Simulation summary

| Crystal | System | Functional | Remark | log₁₀ Dq (cm² s⁻¹), q = +2, at 100 °C | log₁₀ Dq (cm² s⁻¹), q = +2, at 200 °C | log₁₀ Dq (cm² s⁻¹), q = +2, at 300 °C | log₁₀ Dq (cm² s⁻¹), q = +2, at 400 °C |
|---|---|---|---|---|---|---|---|
| an O vacancy in amorphous InGaZnO4 of low density (5.53 g/cm³) | 168-atom sample no. 8 | HISS + transition-state theory with r2SCAN prefactors | a learned potential made the glass; not checked against measurements | -21.6 | -17.5 | -14.8 | -13.0 |